{"compound": "RbCdInBi2", "space_group": "P21/m", "system": "(101) surface", "method": "r2SCAN+rVV10", "surface energy σ [J m⁻²]": 0.4}
{"compound": "Sr2Ca2NiMnNb2O12", "space_group": "Cc", "system": "(010) surface", "method": "DFT (r2SCAN)", "surface energy σ [J m⁻²]": 1.4}
{"compound": "ThC(1 0 -1) surface", "space_group": "C2/m, no. 12", "method": "DFT (r2SCAN)", "surface energy σ [J m⁻²]": 0.9}
{"compound": "HgTiO3(0001) surface", "space_group": "R3c, no. 161", "method": "DFT (r2SCAN)", "remark": "may be polar", "surface energy σ [J m⁻²]": 1.1}
{"compound": "NiAs-type FeSb", "space_group": "P63/mmc", "system": "(11-22) surface", "method": "DFT (r2SCAN)", "surface energy σ [J m⁻²]": 0.7}
{"compound": "LuMn4C4(1 2 0) surface", "space_group": "I4/m, no. 87", "method": "DFT (r2SCAN)", "surface energy σ [J m⁻²]": 1.8}
{"compound": "L12 Fe3Ga(1 0 0) surface", "method": "DFT (r2SCAN)", "surface energy σ [J m⁻²]": 2.2}
{"compound": "Ba3SiSe5(10-11) surface", "space_group": "P63mc, no. 186", "method": "DFT (r2SCAN)", "surface energy σ [J m⁻²]": 0.4}
{"compound": "CuFeS2(1 1 2) surface", "space_group": "I-42d, no. 122", "method": "DFT (r2SCAN)", "remark": "may be polar", "surface energy σ [J m⁻²]": 0.7}
{"compound": "WPt3(1 1 4) surface", "space_group": "I4/mmm, no. 139", "method": "DFT (r2SCAN)", "surface energy σ [J m⁻²]": 2.3}
{"compound": "KTl2ScF6(1 1 1) surface", "space_group": "Fm-3m, no. 225", "method": "DFT (r2SCAN)", "remark": "perhaps lowered by a distortion", "surface energy σ [J m⁻²]": 0.2}
{"compound": "Ti4FeCoPd3Sn4(1 0 3) surface", "space_group": "P42mc, no. 105", "method": "DFT (r2SCAN)", "surface energy σ [J m⁻²]": 1.6}
{"compound": "KNa2P(1 1 1) surface", "space_group": "Fm-3m, no. 225", "method": "DFT (r2SCAN)", "remark": "may be polar", "surface energy σ [J m⁻²]": 0.5}
{"compound": "Fe4CoSiB2(1 1 0) surface", "space_group": "I4/mcm, no. 140", "method": "DFT (r2SCAN)", "surface energy σ [J m⁻²]": 2.3}
{"compound": "Nb33B6N14", "space_group": "P321", "system": "(10-13) surface", "method": "DFT (PBEsol)", "surface energy σ [J m⁻²]": 3.0}
{"compound": "V3O7", "space_group": "C2/c", "system": "(001) surface", "method": "DFT (r2SCAN)", "surface energy σ [J m⁻²]": 0.6}
{"compound": "Co2Pd14S7(1 1 0) surface", "space_group": "Fmm2, no. 42", "method": "DFT (PBEsol)", "surface energy σ [J m⁻²]": 1.2}
{"compound": "Sc2BiTe", "space_group": "Pbcm", "system": "(100) surface", "method": "DFT (r2SCAN)", "surface energy σ [J m⁻²]": 0.8}
{"compound": "MgThN2(10-14) surface", "space_group": "R-3m, no. 166", "method": "DFT (r2SCAN)", "surface energy σ [J m⁻²]": 0.7}
{"compound": "Mn3Co2(20-25) surface", "space_group": "R-3m, no. 166", "method": "DFT (r2SCAN)", "surface energy σ [J m⁻²]": 2.1}
{"compound": "Co2Rh(20-21) surface", "space_group": "P63/mmc, no. 194", "method": "DFT (r2SCAN)", "surface energy σ [J m⁻²]": 2.4}
{"compound": "VP(1 1 4) surface", "space_group": "I41md, no. 109", "method": "DFT (r2SCAN)", "surface energy σ [J m⁻²]": 2.2}
{"compound": "Ti4CrMnInAl(1 0 0) surface", "space_group": "Pmm2, no. 25", "method": "DFT (r2SCAN)", "surface energy σ [J m⁻²]": 1.8}
{"compound": "Ba2Ge(3 3 1) surface", "space_group": "Fm-3m, no. 225", "method": "DFT (r2SCAN)", "surface energy σ [J m⁻²]": 0.4}
{"compound": "Y3SiN4F(11-20) surface", "space_group": "P63mc, no. 186", "method": "DFT (r2SCAN)", "surface energy σ [J m⁻²]": 1.5}
{"compound": "Tl2SnS2(0 1 3) surface", "space_group": "Fddd, no. 70", "method": "DFT (PBEsol)", "remark": "perhaps lowered by a distortion", "surface energy σ [J m⁻²]": 0.2}
{"compound": "La2MgGeO6", "space_group": "P-1", "system": "(1-10) surface", "method": "DFT (r2SCAN)", "surface energy σ [J m⁻²]": 1.4}
{"compound": "SiI4(1 1 0) surface", "space_group": "I-42m, no. 121", "method": "DFT (r2SCAN)", "surface energy σ [J m⁻²]": 0.0}
{"compound": "Na2SrGe(1 0 0) surface", "space_group": "Fm-3m, no. 225", "method": "DFT (r2SCAN)", "surface energy σ [J m⁻²]": 0.3}
{"compound": "Li2CuNbS4(1 1 2) surface", "space_group": "I-4, no. 82", "method": "DFT (r2SCAN)", "surface energy σ [J m⁻²]": 0.4}
{"compound": "Hg2AuGaTe4(1 1 0) surface", "space_group": "I-42m, no. 121", "method": "r2SCAN+rVV10", "surface energy σ [J m⁻²]": 0.3}
{"compound": "BaLaFe4As4(1 0 3) surface", "space_group": "P4/mmm, no. 123", "method": "DFT (r2SCAN)", "surface energy σ [J m⁻²]": 0.7}